HISS run on monoclinic HfO2 (space group No. 14), Ta_i, net spin moment: 0 μB for charge +3, 1 μB for charge +2 (remark: the spin is unsure; a lower electronic state was found; the host also self-traps holes; such values missed their lab check) finished: emission FWHM at 0 K for hole capture in charge state +2 = 0.48 eV
HISS run on diamond cubic Si (space group Fd-3m), interstitial Ge, net spin 1 μB at charge +1 and 0 μB at charge 0, in a metastable form at charge +1 (remark: one charge is never the lowest (negative U); such values missed their lab check) finished: emission FWHM at 0 K for electron capture in charge state +1 = 0.13 eV, emission FWHM at 0 K for hole capture in charge state 0 = 0.12 eV
DD-r²SCAN run on β-Si3N4 (space group No. 176), N_i, spin-polarized, total moment 1 μB at charge state -2 and 0 μB at charge state -3, not the lowest-energy structure but a metastable one at charge state -2 (remark: one charge is never the lowest (negative U); an unsure charge correction; such values missed their lab check) finished: emission FWHM at 0 K for electron capture in charge state -2 = 0.65 eV, emission FWHM at 0 K for hole capture in charge state -3 = 0.62 eV
HISS run on 4H-SiC, nearest-neighbor B_Si–V_Si pair, both defect sites at hexagonal (h) Si positions, net magnetization 3 μB in charge state -2 and 2 μB in charge state -3, with charge state -3 in a metastable structure (remark: the spin is unsure; the pair isn't bound at some charges; such values missed their lab check) finished: emission FWHM at 0 K for hole capture in charge state -3 = 0.41 eV